NbPtS2Se2 [#6] was studied in rVV10, where its density of states within about 0.2 eV of the Fermi energy equals 0.549 states/eV per atom, its Voigt–Reuss–Hill shear modulus equals 22.83 GPa, its Young's modulus E in the Hill approximation equals 58.12 GPa and its Poisson's ratio ν_H in the Hill approximation equals 0.273. Within optPBE-vdW, double perovskite La2NiTiO6(010) surface (5.5 Å film) (remark: doubtful: it includes the strain energy of another functional's geometry) is found to have a surface formation energy of 1.2 J/m2. Within HSE06, Ca3Pd2Au(110) surface [#123] (9.9 Å film) (remark: doubtful) is found to have a density of states within about 0.2 eV of the Fermi energy of 0.246 states/eV per atom. Sr8Si3GeO16 [#1] was studied in SevenNet-0+D3(BJ) (machine-learned potential), where its bulk modulus K equals 86 GPa.